{"formula": "magnesium- and zirconium-codoped wurtzite AlN, with 16.7% and 16.7% of cation sites occupied, respectively", "case": "(0001)-oriented film at -2% biaxial strain, single Al₃₂Mg₈Zr₈N₄₈ special quasirandom structure", "xc": "DFT-LDA", "remark": "not checked against measurements", "static permittivity perpendicular to c (at fixed strain)": 9.79, "static permittivity along c (at fixed strain)": 12.52}
{"formula": "monoclinic ZrO2", "sg": "P21/c", "case": "Si on Zr's site, in its lowest form at each charge", "xc": "DD-r²SCAN", "remark": "not checked against measurements", "relaxation volume (charge -1, Fermi level at the valence band top) [Å³]": 6.0, "relaxation volume (charge -1, Fermi level at the conduction band bottom) [Å³]": 5.7}
{"formula": "polar orthorhombic ZrO₂ (space group 29) with cation-site Gd at 6.25% and compensating O vacancies on 1.56% of the O sublattice", "case": "uniform switching through the tetragonal structure, (001) film, ε_biax = +1%, one quasirandom Zr₃₀Gd₂O₆₃ cell", "xc": "DFT-LDA", "remark": "the same calculation in r2SCAN+rVV10 missed its lab check; real films switch at far lower fields", "intrinsic coercive field from the path's steepest slope (forward) [MV/cm]": 5.8, "intrinsic coercive field from the path's steepest slope (backward) [MV/cm]": 4.7}
{"formula": "2H-WS₂", "sg": "P6₃/mmc", "case": "antimony-for-sulfur substitution", "xc": "DD-RSH-CAM", "remark": "this method missed its lab check", "highest stable charge [e]": 0.00, "lowest stable charge [e]": -1}